Calculations on the bond-breaking step that turns adsorbed CH3CH2CH3 into adsorbed CH3CHCH3 plus hydrogen adatom on Si/Ti-terminated Ti5Si3(0001) with harmonic transition-state theory on optB88-vdW//rev-vdW-DF2 (remark: the same calculation in rev-vdW-DF2 missed its lab check on barriers; the program warned about an electronic state) yield a log10(k_f/s⁻¹) at 200 °C of 9.3, a log10(k_f/s⁻¹) at 300 °C of 9.8, a log10(k_f/s⁻¹) at 400 °C of 10.2, a base-10 logarithm of the per-site reverse rate constant in s⁻¹ at 300 °C and unit coverages of -4.5 and a base-10 logarithm of the reactive sticking coefficient at 300 °C of -2.4.